Calculated properties

AlH(CH3)Br_ads → Al(CH3)Br_ads + H_ads on aluminum-terminated Al3Ta(110)
functional: rev-vdW-DF2
Al–H distance in the transition state, breaking bond: 2.58 Å
magnitude of the imaginary frequency at the transition state in the rigid-slab approximation: 350 cm^-1
net Bader charge on the adsorbate in the activated complex: -1.02 e
ZPE(TS) − ZPE(reactant state): -0.06 eV

AlH3(ads) → AlH2(ads) + H(ads) on NiAl(110) with mixed Al/Ni termination
functional: rev-vdW-DF2
Al–H distance in the transition state, breaking bond: 2.30 Å
magnitude of the imaginary frequency at the transition state in the rigid-slab approximation: 318 cm^-1
net Bader charge on the adsorbate in the activated complex: 0.26 e
ZPE(TS) − ZPE(reactant state): -0.07 eV

dissociation of H from adsorbed AlH2(N(CH3)3), leaving AlH(N(CH3)3)* with H* also adsorbed, on the Al/Sc-terminated (111) facet of Al3Sc
functional: rev-vdW-DF2
Al–H distance in the transition state, breaking bond: 1.98 Å
magnitude of the imaginary frequency at the transition state in the rigid-slab approximation: 273 cm^-1
net Bader charge on the adsorbate in the activated complex: -0.72 e
ZPE(TS) − ZPE(reactant state): -0.08 eV

the reaction AlH(EtCp)* → Al(EtCp)* + H* on Al-terminated RuAl(100)
functional: rev-vdW-DF2
Al–H distance in the transition state, breaking bond: 2.58 Å
magnitude of the imaginary frequency at the transition state in the rigid-slab approximation: 72 cm^-1
net Bader charge on the adsorbate in the activated complex: -0.85 e
ZPE(TS) − ZPE(reactant state): -0.04 eV